Q: What does r2SCAN give for Al17 Ba7 Cu1 Se32 (space group P1)?
A: The volume is 28.5 Å³/atom.

Q: What does r2SCAN give for Be3 Ca1 O4 (space group P-62c)?
A: The net moment is 0.00 μB/atom.

Task: estimate the HSE06 result for F3 Ga1 Na2 O4 Te1 (space group Imma).
Answer: calculated least direct gap 3.42 eV

Q: What does HSE06 give for O5 Ti1 Tl2 (space group Pnma)?
A: The calculated least direct gap is 1.61 eV, the calculated band gap with spin-orbit coupling is 1.46 eV, the density is 8.40 g/cm³ and the energy above competing phases is 68 meV/atom.